r2SCAN+rVV10 run on SiHMe3 adsorbed on bare rutile SnO2(110), coverage 0.78 per nm², intact (remark: at best metastable, as a reacted form is lower in r2SCAN+rVV10) finished: E_def(surface) = 0.14 eV, energy cost of distorting the adsorbate from its free geometry to its adsorbed geometry = 0.15 eV, interaction energy between the deformed adsorbate and the deformed surface = -1.61 eV, dispersion component of the adsorption energy from the nonlocal correlation functional = -0.40 eV
r2SCAN+rVV10 run on HfCp(NMe2)3 adsorbed on Ge(100)-(2×1), with one OH and one H on each dimer, and every OH on the same side of the row, coverage 0.78 per nm², intact (remark: partly dissociated, with a bond stretched by over 18%; at best metastable, as a reacted form is lower in r2SCAN+rVV10) finished: E_def(surface) = 2.01 eV, energy cost of distorting the adsorbate from its free geometry to its adsorbed geometry = 1.67 eV, interaction energy between the deformed adsorbate and the deformed surface = -4.69 eV, dispersion component of the adsorption energy from the nonlocal correlation functional = -0.90 eV
r2SCAN+rVV10 run on CF3C(OH)=CHC(O)CF3 adsorbed on the bare GaN(10-10) surface, coverage 1.01 per nm², intact (remark: at best metastable, as a reacted form is lower in r2SCAN+rVV10) finished: E_def(surface) = 0.87 eV, energy cost of distorting the adsorbate from its free geometry to its adsorbed geometry = 3.05 eV, interaction energy between the deformed adsorbate and the deformed surface = -6.71 eV, dispersion component of the adsorption energy from the nonlocal correlation functional = -0.66 eV
r2SCAN+rVV10 run on MeOH adsorbed on AlN(0001), with three F for every four top Al atoms, coverage 1.00 per nm², intact (remark: the slab has an unscreened polarization field; a bond of the surface opens) finished: E_def(surface) = 0.44 eV, energy cost of distorting the adsorbate from its free geometry to its adsorbed geometry = 0.10 eV, interaction energy between the deformed adsorbate and the deformed surface = -3.04 eV, dispersion component of the adsorption energy from the nonlocal correlation functional = -0.18 eV, ΔZPE_ads = 0.10 eV, highest harmonic ν̃ of the adsorbate = 3242 cm⁻¹
r2SCAN+rVV10 run on EtSH adsorbed on bare 4H-SiC(11-20), coverage 0.93 per nm², intact (remark: at best metastable, as a reacted form is lower in r2SCAN+rVV10) finished: E_def(surface) = 0.20 eV, energy cost of distorting the adsorbate from its free geometry to its adsorbed geometry = 0.04 eV, interaction energy between the deformed adsorbate and the deformed surface = -1.79 eV, dispersion component of the adsorption energy from the nonlocal correlation functional = -0.31 eV
r2SCAN+rVV10 run on C2H6 adsorbed on chlorinated monoclinic HfO2(-111), with 2.3 terminal Cl and 6.9 bridging Cl per nm², coverage 0.76 per nm², intact finished: E_def(surface) = 0.00 eV, energy cost of distorting the adsorbate from its free geometry to its adsorbed geometry = 0.00 eV, interaction energy between the deformed adsorbate and the deformed surface = -0.23 eV, dispersion component of the adsorption energy from the nonlocal correlation functional = -0.17 eV
r2SCAN+rVV10 run on adsorbed HBr on bare Nb(110), coverage 0.81 per nm², intact (remark: at best metastable, as a reacted form is lower in r2SCAN+rVV10) finished: E_def(surface) = 0.06 eV, energy cost of distorting the adsorbate from its free geometry to its adsorbed geometry = 0.01 eV, interaction energy between the deformed adsorbate and the deformed surface = -0.51 eV, dispersion component of the adsorption energy from the nonlocal correlation functional = -0.18 eV, ΔZPE_ads = 0.02 eV, highest harmonic ν̃ of the adsorbate = 2315 cm⁻¹
r2SCAN+rVV10 run on Ru(EtCp)2 adsorbed on fluorinated rutile TiO2(110), with 5.2 terminal F and 5.2 bridging F per nm², coverage 0.87 per nm², intact (remark: the gap nearly closes, so it's sensitive to the cell and method; the surface is metastable, as it has a lower form) finished: E_def(surface) = 0.33 eV, energy cost of distorting the adsorbate from its free geometry to its adsorbed geometry = 0.17 eV, interaction energy between the deformed adsorbate and the deformed surface = -1.87 eV, dispersion component of the adsorption energy from the nonlocal correlation functional = -0.64 eV
r2SCAN+rVV10 run on adsorbed AsH3 on bare Al(111), coverage 0.91 per nm², intact finished: E_def(surface) = 0.01 eV, energy cost of distorting the adsorbate from its free geometry to its adsorbed geometry = 0.04 eV, interaction energy between the deformed adsorbate and the deformed surface = -0.36 eV, dispersion component of the adsorption energy from the nonlocal correlation functional = -0.16 eV, ΔZPE_ads = 0.03 eV, highest harmonic ν̃ of the adsorbate = 2200 cm⁻¹
r2SCAN+rVV10 run on NO on a free-standing WS2 monolayer, coverage 0.72 per nm², intact finished: E_def(surface) = 0.00 eV, energy cost of distorting the adsorbate from its free geometry to its adsorbed geometry = 0.00 eV, interaction energy between the deformed adsorbate and the deformed surface = -0.13 eV, dispersion component of the adsorption energy from the nonlocal correlation functional = -0.09 eV, ΔZPE_ads = 0.02 eV, highest harmonic ν̃ of the adsorbate = 1927 cm⁻¹
r2SCAN+rVV10 run on SiMe3(NHSiMe3) adsorbed on Si(111), with one Cl on each top Si atom, coverage 0.87 per nm², intact finished: E_def(surface) = 0.00 eV, energy cost of distorting the adsorbate from its free geometry to its adsorbed geometry = 0.03 eV, interaction energy between the deformed adsorbate and the deformed surface = -0.47 eV, dispersion component of the adsorption energy from the nonlocal correlation functional = -0.37 eV
r2SCAN+rVV10 run on SF6 on the fluorinated (111) surface of bixbyite Y2O3 carrying 3.1 bridging F atoms per nm², coverage 0.52 per nm², intact finished: E_def(surface) = 0.01 eV, energy cost of distorting the adsorbate from its free geometry to its adsorbed geometry = 0.03 eV, interaction energy between the deformed adsorbate and the deformed surface = -0.54 eV, dispersion component of the adsorption energy from the nonlocal correlation functional = -0.27 eV